Computed values

amorphous indium zinc oxide with an atomic In:Zn ratio of 1:5, O atom (bonded to 1 In and 3 Zn at 2.02 to 2.23 Å), defect-free quenched configuration #3; DFT-r2SCAN (remark: such values missed their lab check; a learned potential made the glass); ¹⁷O QCC (C_Q): 2.63 MHz; EFG tensor asymmetry: 0.86
stibnite antimony(III) sulfide, substitutional fluorine on the sulfur site, substitutional on Wyckoff letter c (multiplicity 4), antimony coordination number 3, mean neighbour distance 2.75 Å; DD-RSH-CAM; distance between F and its nearest neighbor Sb in the +1 charge state: 1.96 Å; off-center distance of the F dopant, charge state +1: 0.60 Å; distance between F and its nearest neighbor Sb in the -1 charge state: 1.97 Å; off-center distance of the F dopant, charge state -1: 1.08 Å
OsSi (space group Pm-3m), free-standing 0.62 nm thick (110) film, 3 atomic layers, 300 K, current along [1-10]; RPBE on rescaled r2SCAN geometries (remark: not checked against measurements); ballistic conductance per unit width for a Fermi level shift of -0.2 eV: 6.82 G₀/nm; ballistic conductance per unit width for a Fermi level shift of -0.1 eV: 6.73 G₀/nm; ballistic conductance per unit width for a Fermi level shift of +0.1 eV: 6.23 G₀/nm; ballistic conductance per unit width for a Fermi level shift of +0.2 eV: 6.07 G₀/nm
clean Mo(110), band of the C-H stretch of CH3 bonded to N (the higher in wavenumber of 2 such; 2 modes per cell) at the reacting site before the step NMe2* → NMe* + CH3* (earlier: NMe2 is adsorbed alone), 1.1 nm² supercell; DFT-PBEsol (remark: not checked against measurements); surface-normal component of the infrared intensity per cell: 48 km/mol
Zr migration along the fcc Rh Σ11 (113)[1-10] symmetric tilt GB; DFT-r2SCAN (remark: this method missed its lab check); segregation energy from the Rh lattice interior, most stable bulk site as reference (negative = stable segregation): -0.28 eV
*AlClI → *AlI + *Cl on Ni₂Al₃(10-11) (Al-terminated); optB88-vdW//rev-vdW-DF2 (remark: this method puts whole depositions too far uphill); reaction energy relative to isolated adsorbed species, without coadsorbate interactions: -0.38 eV
SiO2 on the polar faces of 4H-SiC, O atom (bonded to 2 Si at 1.60 to 1.76 Å with an angle of 116°; 2.9 Å from the defect's centre; 0.4 Å into the amorphous SiO2 from the interface at the C face (000-1) of 4H-SiC) at a Si vacancy (charge -1; spin moment 1 μB; 1.4 Å into the 4H-SiC from the interface at the C face (000-1) of 4H-SiC) in a stack; r2SCAN ΔSCF on HSE06 geometries (remark: atoms' shifts narrowly missed their lab check; one small model of the interface; the mean of any spin-split line; atoms move off their sites); O 1s chemical shift from the average binding energy in the bulk-like region of the amorphous SiO₂ in the absence of the defect: -2.27 eV
Cl₂ adsorbed on Ge(100)-(2×1) with one OH and one H per dimer, all OH on the same side of the row, intact molecule, surface coverage 0.78 nm^-2; RPBE-D3//r2SCAN+rVV10 (remark: not checked against measurements; at best metastable, as a reacted form is lower in r2SCAN+rVV10); adsorption energy E_ads (negative = exothermic): -0.40 eV
amorphous indium zinc oxide with an atomic In:Zn ratio of 1:1, O atom (bonded to 4 In; 3.45 Å from the defect) at interstitial H (charge -1; as a hydroxyl; nearest metals Zn at 2.5 Å, Zn at 2.7 Å, In at 2.8 Å, In at 2.8 Å and In at 3.0 Å); LAK on r2SCAN geometries (remark: such values missed their lab check; a learned potential made the glass; it may ionize in a larger cell; metals trap two of the electrons, and in HSE06 such forms are almost never as stable as charge +1); ¹⁷O QCC (C_Q): -1.94 MHz
reaction SiCl₃OCH(CH₂N(CH₃)₂)(CH₃)* → dmap* + SiCl₃* on Ni/Si-terminated NiSi(010) (axes b < a < c), dmap: 1-dimethylamino-2-propoxide; optB88-vdW//rev-vdW-DF2 (remark: the same calculation in rev-vdW-DF2 missed its lab check; the surface itself rearranges; it probably has a faster way to split; only an estimate, as no saddle converged); E_a from the adsorbed reactant: 0.95 eV; apparent activation energy relative to the gas-phase reactant: -0.51 eV
amorphous indium zinc oxide with an atomic In:Zn ratio of 1:3, In atom (bonded to 5 O; to 6 O without the defect; 2.36 Å from the defect) at an O vacancy (charge +2; the missing O was bonded to 2 In and 2 Zn; nearest metals In at 2.4 Å, In at 2.5 Å, Zn at 2.5 Å, Zn at 2.9 Å and Zn at 2.9 Å); DFT-r2SCAN (remark: such values missed their lab check, which had only other elements; a learned potential made the glass); ¹¹⁵In quadrupole coupling C_Q (eQV_zz/h): 149 MHz; EFG tensor asymmetry: 0.80
the gas-phase oxidative addition Ru(PhEt) + HF → RuH(PhEt)F, PhEt: ethylbenzene; PBE0-D3(BJ) on a saddle from the learned potential OrbMol-v2 (remark: not checked against measurements; DFT didn't confirm this saddle); electronic energy of the singlet transition state relative to the separated reactants: 39.8 kJ mol⁻¹
amorphous indium gallium oxide with an atomic In:Ga ratio of 1:5, O atom (bonded to 3 Ga; 3.26 Å from the defect) at interstitial H (charge -1; as H on metal; nearest metals Ga at 1.5 Å, In at 2.3 Å, Ga at 2.3 Å, Ga at 3.5 Å and Ga at 3.5 Å); DFT-r2SCAN (remark: such values missed their lab check; a learned potential made the glass; usually not the lowest form at this charge; includes a lasting rearrangement of the glass); ¹⁷O QCC (C_Q): 5.79 MHz; EFG tensor asymmetry: 0.20
monoclinic zirconium oxide, substitutional indium on the zirconium site, charge 0, spin 1/2, about C1 symmetry, nucleus: In with 6 O at 2.10 to 2.36 Å, part of the defect, 2.5 Å from the atom with the most spin; PBEsol on HSE06 geometries (remark: a lower, rearranged state exists); NQCC of ¹¹⁵In: 148 MHz; N↑ − N↓ in the atom's Voronoi cell: 0.003 electrons
clean Si(001)-2×1, gain peak (mostly the Si-H stretch of SiH bonded to B, C and two Si) in the infrared difference spectrum (after less before, reacting groups only, field normal to the surface, 20 cm-1 line width) of the step BH3(g) → BH2* + H* (at the two atoms of one dimer (bare Si and bare C)), 2.4 nm² cell; r2SCAN+rVV10 (remark: not checked against measurements; the product may have lower forms); per-cell gain in infrared absorption intensity, given as that of one equally tall line: 12 km/mol
BAs (boron monoarsenide) (space group No. 216), under equibiaxial tensile strain in the (110) plane, relaxed along the normal; DFT-r2SCAN; B-As bond length (most elongated bond) under a biaxial strain of 0%: 2.072 Å; B-As bond length (most elongated bond) under a biaxial strain of 0.8%: 2.087 Å; B-As bond length (most elongated bond) under a biaxial strain of 2%: 2.109 Å; B-As bond length (most elongated bond) under a biaxial strain of 4%: 2.148 Å; B-As bond length (most elongated bond) under a biaxial strain of 6%: 2.190 Å; B-As bond length (most elongated bond) under a biaxial strain of 8%: 2.233 Å
Ru(0001) + 1/4 ML O (hcp hollows, 2×2), band of the torsion of CH3 bonded to N (3 modes per cell) at the reacting site after the step Hf(NMe2)4 → Hf(NMe2)3* + NMe2*, 1.0 nm² supercell; r2SCAN+rVV10 (remark: such values missed their lab check in r2SCAN+rVV10; the product may have lower forms); harmonic wavenumber of the lowest mode in the band: 328 cm^-1; harmonic wave number of the uppermost mode in the band: 358 cm^-1
Zr interstitial in a-W₄N, relaxation started from the biggest holes in the network, averaged over sites; PBEsol on r2SCAN geometries (remark: not checked against measurements; a learned potential made the glass; the glass settled further at some sites); solution energy referenced to bulk Zr: 0.02 eV
monoclinic (P21/c) ZrO2 with Tb on 12.5% of the cation sites and compensating vacancies on 3.12% of the O sites, stress-free, one quasi-random Zr28Tb4O62 cell; r2SCAN+rVV10; β angle: 98.8 degrees; crystal volume per cation-sublattice site: 35.80 Å3
amorphous 3:1:2 indium-gallium-zinc oxide, O atom (bonded to 2 In and 1 Ga; 3.11 Å from the defect) at an O vacancy with one H 3.6 Å away (charge -1; as H on metal; the missing O was bonded to 3 In and 1 Ga; the metals nearest to the vacant site are Zn at 1.5 Å, Ga at 1.6 Å, In at 2.5 Å, Zn at 2.8 Å and Zn at 3.5 Å); HSE06 on r2SCAN geometries (remark: such values missed their lab check; a learned potential made the glass; it may ionize in a larger cell; metals trap two of the electrons, and in HSE06 such forms are almost never as stable as charge +1); ¹⁷O QCC (C_Q): 4.76 MHz
amorphous 1:4:1 indium-gallium-zinc oxide, O atom (bonded to 1 In, 1 Ga and 1 Zn at 1.91 to 2.44 Å), defect-free quenched configuration #3; DFT-r2SCAN (remark: such values missed their lab check; a learned potential made the glass); ¹⁷O QCC (C_Q): 5.16 MHz; EFG tensor asymmetry: 0.25
gas-phase protolysis Pt(MeCp)(CH3)Cl2 + HCl → Pt(MeCp)Cl3 + CH4; PBE0-D3(BJ)//ωB97X-D3(BJ) (remark: the same calculation in ωB97M-V missed its lab check on activation energies); relative enthalpy ΔH of the singlet TS in step 1 of 2 at 298 K (separated reactants as zero): 149.2 kJ mol⁻¹
alpha-aluminium oxide (space group No. 167), complex of a hydrogen interstitial defect and substitutional fluorine on the oxygen site, spin-polarized, total moment 1 μB at charge state +3 and 0 μB at charge state +2, not the lowest-energy structure but a metastable one at charge state +3; DD-r2SCAN (remark: the pair isn't bound at some charges; such values missed their lab check); lattice relaxation energy in charge state +3, starting from the relaxed structure of charge state +2: 1.60 eV; S (q = +3, from the q = +2 geometry): 24; effective vibrational quantum ħΩ at charge +3 along the generalized coordinate Q between charge states +3 and +2: 60 meV; lattice relaxation energy in charge state +2, starting from the relaxed structure of charge state +3: 1.73 eV; S (q = +2, from the q = +3 geometry): 24; effective vibrational quantum ħΩ at charge +2 along the generalized coordinate Q between charge states +3 and +2: 65 meV
Ti diffusion along the Σ11 (113)[1-10] symmetric tilt grain boundary in fcc Cu; RPBE (remark: the same calculation in r2SCAN missed its lab check); Q along [1-10] (formation + migration): 1.19 eV; Q along [33-2] (formation + migration): 1.55 eV; change in diffusion activation energy from bulk to boundary (direction of lowest activation energy): -0.43 eV; activation energy in the easiest direction minus the bulk value, plus the segregation energy: -0.56 eV
amorphous InGaZnO₄ cooled from the melt at 3 K/ps, Zn atom (bonded to 5 O; 3.22 Å from the defect) at an O vacancy (charge 0; the missing O was bonded to 2 In and 1 Ga; nearest metals In at 1.4 Å, In at 2.3 Å, Ga at 2.4 Å, In at 3.1 Å and Zn at 3.2 Å); HSE06 on r2SCAN geometries (remark: such values missed their lab check; a learned potential made the glass); nuclear quadrupole coupling constant C_Q of ⁶⁷Zn: -18.0 MHz
CH₃C(CH)CH₃ adsorbate on D0₂₃-type ZrAl₃(110), Al termination; r2SCAN+rVV10//rev-vdW-DF2 (remark: the same calculation in rev-vdW-DF2 missed its lab check); formation energy ΔE_f with respect to gaseous CH₄ and H₂: 3.11 eV
wurtzite beryllium monoxide (space group No. 186), substitutional lanthanum on the beryllium site, charge state +1, free-carrier scattering neglected, defect concentration 1 × 10²⁰ cm⁻³, directionally averaged; PBEsol (partly with r2SCAN force constants) + T-matrix and Boltzmann transport (remark: the same calculation in r2SCAN missed its lab check on dopants that give free carriers); LTC at 300 K with the defect modelled solely by its mass difference ΔM: 183 W m-1 K-1
Ga₂O₃ (amorphous), O atom (bonded to 3 Ga; 3.15 Å from the defect) (the lower in coupling of 2 such) at an O vacancy holding two H (charge +2; as one H on metal and a hydroxyl; the missing O was bonded to 3 Ga; nearest metals Ga at 1.7 Å, Ga at 2.1 Å, Ga at 2.9 Å, Ga at 3.3 Å and Ga at 3.4 Å); LAK on r2SCAN geometries (remark: such values missed their lab check; a learned potential made the glass); ¹⁷O QCC (C_Q): 4.40 MHz
F-43m GaP with [Zn_Ga] = 1.5×10²¹ cm⁻³ (6.25% of Ga sites), periodically doped with neutral impurities, r2SCAN cell parameters from before doping, excluding SOC; HSE06 on r2SCAN geometries (remark: this method missed its lab check); optical effective mass of the valence-band holes: 0.476 mₑ; Drude plasma frequency: 2.11 eV
anatase titanium(IV) oxide (space group No. 141), substitutional copper on the titanium site, total spin moment of 4 μB in the +1 charge state and 3 μB in the 0 charge state; r2SCAN + one-dimensional multiphonon theory with HSE06 coupling (remark: the same atoms are lower as another defect; the host also self-traps holes; from an extrapolated curve; such values missed their lab check badly, and real capture can be far faster); direct multiphonon hole capture cross-section at 300 K, charge state 0: 9.6e-17 cm²
gas-phase ion-pair formation e⁻ + LaEt2(OH) → LaEt(OH)⁺ (rearranged) + C2H5⁻ + e⁻; r2SCAN-D4//ωB97X-D3(BJ) (remark: not checked against measurements); reaction threshold energy from thermochemistry at 0 K: 7.52 eV
CH₂CHCH₂* → CH₂CHCH* + H* on the Si-terminated MnP-type RhSi(011) surface (b < a < c setting) with 10.1 Si nm⁻² preadsorbed, 1.58 nm² surface supercell; optB88-vdW//rev-vdW-DF2 (remark: the same calculation in rev-vdW-DF2 missed its lab check on clean surfaces' barriers; the surface itself rearranges; the search may have missed a lower arrangement of the layer); reverse activation energy relative to the separately adsorbed products: 2.19 eV; ΔE_TS relative to the clean surface (gas-phase reference for both): 0.62 eV